Simulation summary

We ran transition-state theory on r2SCAN+rVV10 on a single Al atom adsorbed on Cu(111) at a biaxial strain of −1.5% (remark: not checked against measurements; only a scale, as the barrier is under 3 kT) and found that its rate per path of hopping in the easiest direction (25 °C) is 4.1e+11 s⁻¹, its rate per path of hopping in the easiest direction (100 °C) is 5.9e+11 s⁻¹, its rate per path of hopping in the easiest direction (250 °C) is 9e+11 s⁻¹ and its rate per path of hopping in the easiest direction (400 °C) is 1.1e+12 s⁻¹.

We ran r2SCAN+rVV10 on one Ne atom in vitreous MgAl2O4 (at one cell's bottleneck, in a ring of 5 Al, 1 Mg and 6 O atoms, centred 1.8 Å from the nearest atom of the undisturbed glass, closest contact Ne to Mg 2.08 Å) (remark: a learned potential made the glass) and found that its length of the hop over the barrier is 3.9 Å, its largest net move of an atom of the glass in the hop over the barrier is 0.9 Å, its barrier of that single hop from its shallower side (at coarser settings) is 0.40 eV and its barrier of that single hop from its deeper side (at coarser settings) is 1.09 eV.

When the Si_2Ge≡Ge• dangling bond with added F, near the SiO2/relaxed Si0.75Ge0.25(001) interface (0.9 Å into the Si0.75Ge0.25 from interface 1) is calculated with DFT (r2SCAN) (remark: one site in one model; the site was built around H, so may be tight; a lower structure may be missing; the passivant doesn't stay bonded at the defect; the defect moves or rebonds away from this site; not checked against measurements), the binding energy (positive if bound) relative to a free F atom (charge -1 before and after) is 3.91 eV.

We ran DFT (PBEsol) on wurtzite GaN co-doped with Ca (12.5% of cation sites) and Ge (12.5% of cation sites) (stress-free, one quasi-random Ga36Ca6Ge6N48 cell) (remark: the same calculation in r2SCAN+rVV10 missed its lab check) and found that its optical permittivity perpendicular to c is 6.13 and its optical permittivity along c is 6.26.